{"compound": "A-type La2O3", "system": "O–Si complex (O_i–Si_La), defect charge -1, O site with CN = 4, host d(O–La) = 2.37–2.45 Å", "method": "r2SCAN", "remark": "such values missed their lab check", "initial-state O 1s binding-energy shift from the perfect crystal (one atom 1.6 Å from the defect's centre) [eV]": 0.28, "initial-state O 1s binding-energy shift from the perfect crystal (mean over 2 atoms 1.7 Å from the defect's centre) [eV]": 0.30, "initial-state O 1s binding-energy shift from the perfect crystal (one atom 2.4 Å from the defect's centre) [eV]": -0.33, "initial-state O 1s binding-energy shift from the perfect crystal (one atom 2.6 Å from the defect's centre) [eV]": -0.43, "initial-state O 1s binding-energy shift from the perfect crystal (one atom 3.9 Å from the defect's centre, the lower in value of 2 sorts there) [eV]": -0.48, "initial-state O 1s binding-energy shift from the perfect crystal (mean over 2 atoms 3.9 Å from the defect's centre, the higher in value of 2 sorts there) [eV]": -0.39}
{"compound": "baddeleyite (ZrO2)", "system": "Rh-for-Zr substitution (Rh_Zr), defect charge of -3", "method": "r2SCAN", "remark": "such values missed their lab check", "initial-state O 1s binding-energy shift from the perfect crystal (one atom 3.2 Å from the defect's centre, the higher in value of 2 sorts there) [eV]": -0.44, "initial-state O 1s binding-energy shift from the perfect crystal (one atom 3.6 Å from the defect's centre) [eV]": -0.45}